DFT results

Q: What does r2SCAN+SOC give for SrAg2Se2 (space group #164) (remark: The undoped crystal's own electrons and holes change the coefficient by 10 μV/K or more up to 10¹⁸ per cm³ at 900 K, and the second set's often at heavier doping and lower temperature too. Those values hang on the gap, and on giving electrons and holes the same relaxation time. r2SCAN usually makes a gap too narrow. HSE06 gives these bands a gap of 1.39 eV)?
A: The undoped Seebeck coefficient (600 K) is -591 μV/K and the undoped Seebeck coefficient (900 K) is -388 μV/K.

Q: What does r2SCAN+SOC give for hole-type charge carriers in stannum indium sulfide (In4SnS8) (space group #160) (remark: The undoped crystal's own electrons and holes change the coefficient by 10 μV/K or more up to 10¹⁸ per cm³ at 600 K and up to 10¹⁹ at 900 K, and the second set's often at heavier doping and lower temperature too. Those values, of which some even have their sign reversed, hang on the gap, and on giving electrons and holes the same relaxation time. r2SCAN usually makes a gap too narrow. HSE06 gives these bands a gap of 1.26 eV)?
A: The Seebeck coefficient at 900 K (doping 1e+18 per cm³) is -306 μV/K, the Seebeck coefficient at 900 K (doping 1e+19 per cm³) is 373 μV/K, the Seebeck coefficient at 900 K (doping 1e+20 per cm³) is 440 μV/K and the Seebeck coefficient at 900 K (doping 1e+21 per cm³) is 248 μV/K.